First-principles data

trigonal ZrTe₂(0001) covered by cubic Fe(111) was studied in r²SCAN+rVV10, where its ideal work of separation (W_sep) equals 2.12 J/m^2, its shortest nearest-neighbor distance across the interface equals 2.54 Å and its contact potential difference equals -1.18 eV.

tetragonal CdSnAs₂(110) covered by tetragonal CdZnTe₂(112) [zincblende (110)], coincidence cell 2 was studied in r²SCAN+rVV10, where its ideal work of adhesion equals 1.01 J/m^2, its distance between the closest film and substrate atoms equals 2.41 Å and its interface dipole energy equals 0.02 eV.

hexagonal LiO(101̄2) covered by ε-Cu₁₅Si₄(100) was studied in r²SCAN+rVV10 (remark: this method failed a lab check: work of separation), where its ideal work of separation (W_sep) equals 3.03 J/m^2.

P42/mnm MnF2(100) on Pm-3m CsAu(110) was studied in r²SCAN+rVV10, where its ideal work of separation (W_sep) equals 0.50 J/m^2, its shortest nearest-neighbor distance across the interface equals 2.72 Å and its interface dipole potential equals 1.81 eV.

cubic SrF₂(110) covered by rhombohedral LaCuO₂(011̄2) was studied in r²SCAN+rVV10, where its ideal work of separation (W_sep) equals 0.56 J/m^2, its shortest nearest-neighbor distance across the interface equals 2.44 Å and its interface dipole potential equals 0.90 eV.

Within r²SCAN+rVV10, Ga(010) on SiC(110) (zinc blende structure) (remark: this method failed its lab check) is found to have a separation work of 2.60 J/m^2, a min(W_sep, 2γ_metal) of 2.60 J/m^2 and a contact angle θ of 15 °. Experimentally, Ga on SiC has a work of adhesion of 0.35 J/m² (1073 K, liquid metal).

Within r²SCAN+rVV10, stannite Cu₂CdSnTe₄(101) covered by tetragonal KInTe₂(100) is found to have an ideal work of separation (W_sep) of 0.40 J/m^2, a shortest nearest-neighbor distance across the interface of 2.56 Å and an interface dipole potential of -0.44 eV.

Within r²SCAN+rVV10, trigonal SnS₂(0001) covered by trigonal PtSe₂(0001) (remark: this method failed a lab check: work of separation) is found to have an ideal work of separation (W_sep) of 0.31 J/m^2.

Within r²SCAN+rVV10, tetragonal AlInP₂(100) [zincblende (110)] covered by hexagonal MnSb(101̄0) (remark: this method failed a lab check: work of separation) is found to have an ideal work of separation (W_sep) of 1.36 J/m^2.

hexagonal Ti₂AlC(0001) covered by orthorhombic Ru₄Si₃(001) was studied in r²SCAN+rVV10, where its ideal work of separation (W_sep) equals 4.93 J/m^2, its shortest nearest-neighbor distance across the interface equals 2.46 Å and its contact potential difference equals -0.23 eV.

zircon-type TaBO₄(110) covered by TiSi₂(001) [Cmcm] was studied in r²SCAN+rVV10 (remark: this method failed a lab check: work of separation), where its ideal work of separation (W_sep) equals 1.33 J/m^2.

Within r²SCAN+rVV10, Fm-3m Ir(100) on Fm-3m LiF(100) (remark: this method failed a lab check: work of separation) is found to have an ideal work of separation (W_sep) of 0.60 J/m^2.

Within r²SCAN+rVV10, I-42d ZnSnAs2(101) on I4/mmm Ba2ZnN2(110) is found to have an ideal work of separation (W_sep) of 0.91 J/m^2, a shortest nearest-neighbor distance across the interface of 1.91 Å and an interface dipole potential of 2.26 eV.

P42/mnm GeO2(110) on I-42d CdSiAs2(101) was studied in r²SCAN+rVV10, where its ideal work of separation (W_sep) equals 0.69 J/m^2, its shortest nearest-neighbor distance across the interface equals 2.29 Å and its interface dipole potential equals 0.99 eV.

Within r²SCAN+rVV10, hexagonal ZnO(101̄0) covered by rhombohedral RhF₃(011̄2) is found to have an ideal work of separation (W_sep) of 1.38 J/m^2, a shortest nearest-neighbor distance across the interface of 1.92 Å and an interface dipole potential of 2.11 eV.

Within r²SCAN+rVV10, hexagonal YCuO₂(101̄0) covered by tetragonal Pr₂O₂Te(101) is found to have an ideal work of separation (W_sep) of 0.96 J/m^2, a shortest nearest-neighbor distance across the interface of 2.22 Å and an interface dipole potential of -1.91 eV.

P6/mmm YSi2(10-11) on Pnma SrCO3(101) was studied in r²SCAN+rVV10 (remark: this method failed a lab check: work of separation), where its ideal work of separation (W_sep) equals 0.49 J/m^2.

Within r²SCAN+rVV10, RuAl(110) bonded to SnO₂(101) (remark: this method failed its lab check) is found to have a separation work of 2.83 J/m^2, a min(W_sep, 2γ_metal) of 2.83 J/m^2 and a contact angle θ of 87 °.

orthorhombic BaTiO₃(100) covered by tetragonal AlInAs₂(100) [zincblende (110)] was studied in r²SCAN+rVV10, where its ideal work of separation (W_sep) equals 0.95 J/m^2, its shortest nearest-neighbor distance across the interface equals 1.82 Å and its interface dipole potential equals 1.03 eV.

Within r²SCAN+rVV10, orthorhombic GeS(001) covered by CsCl-type HoHg(110) (remark: this method failed a lab check: work of separation) is found to have an ideal work of separation (W_sep) of 1.72 J/m^2.

cubic InP(110) covered by tetragonal MgF₂(110) was studied in r²SCAN+rVV10, where its ideal work of separation (W_sep) equals 0.31 J/m^2, its shortest nearest-neighbor distance across the interface equals 2.37 Å and its interface dipole potential equals 0.00 eV.

Ni(111) bonded to SnO₂(110) was studied in r²SCAN+rVV10 (remark: this method failed a lab check: a work of adhesion's change between two substrates), where its separation work equals 1.86 J/m^2, its min(W_sep, 2γ_metal) equals 1.86 J/m^2 and its contact angle θ equals 104 °.

rhombohedral Pt₃Te₄(0001) covered by cubic TmAu(110) was studied in r²SCAN+rVV10, where its ideal work of separation (W_sep) equals 1.74 J/m^2, its shortest nearest-neighbor distance across the interface equals 2.79 Å and its contact potential difference equals -1.14 eV.

Within r²SCAN+rVV10, orthorhombic LaGaO₃(001) covered by cubic ScNiSb(110) is found to have an ideal work of separation (W_sep) of 1.85 J/m^2, a shortest nearest-neighbor distance across the interface of 1.96 Å and an interface dipole potential of 0.53 eV.

Ag(111) bonded to Sr-terminated SrZrO₃(010) was studied in r²SCAN+rVV10 (remark: this method failed a lab check: a work of adhesion's change between two substrates), where its separation work equals 0.71 J/m^2, its min(W_sep, 2γ_metal) equals 0.71 J/m^2 and its contact angle θ equals 115 °.

Within r²SCAN+rVV10, cubic CdTe(110) covered by tetragonal TiAl₃(101) (remark: this method failed a lab check: work of separation) is found to have an ideal work of separation (W_sep) of 1.47 J/m^2.

I-42d AgAlSe2(101) on Ia-3d Gd3Ga5O12(110) was studied in r²SCAN+rVV10, where its ideal work of separation (W_sep) equals 1.69 J/m^2, its shortest nearest-neighbor distance across the interface equals 1.75 Å and its interface dipole potential equals 2.24 eV.

Fm-3m HoTe(100) on I4/mmm Sr3Ti2O7(001) was studied in r²SCAN+rVV10 (remark: this method failed a lab check: work of separation), where its ideal work of separation (W_sep) equals 0.81 J/m^2.

tetragonal CuInS₂(101) covered by tetragonal AgGaS₂(101) was studied in r²SCAN+rVV10, where its ideal work of adhesion equals 1.29 J/m^2, its distance between the closest film and substrate atoms equals 2.30 Å and its interface dipole energy equals 0.18 eV.

Within r²SCAN+rVV10, orthorhombic PtO₂(010) covered by cubic Nb₃Sn(110) (remark: this method failed a lab check: work of separation) is found to have an ideal work of separation (W_sep) of 7.54 J/m^2.

Within r²SCAN+rVV10, cubic CdSe(110) covered by rhombohedral MnTiO₃(101̄4) is found to have an ideal work of separation (W_sep) of 0.62 J/m^2, a shortest nearest-neighbor distance across the interface of 2.23 Å and an interface dipole potential of -0.22 eV.

P3121 Se(10-10) on F-43m CdS(111)A was studied in r²SCAN+rVV10, where its ideal work of separation (W_sep) equals 0.37 J/m^2, its shortest nearest-neighbor distance across the interface equals 2.95 Å and its interface dipole potential equals -0.33 eV.